Formula; Space group; Method; Result
Nb4N5; No. 87; r²SCAN+SOC; D(E) averaged from about 0.4 eV below to about 0.4 eV above EF 0.226 states/eV per atom
Fe4Co5Al3; No. 44; GGA-PBEsol; heat of formation -0.33 eV/atom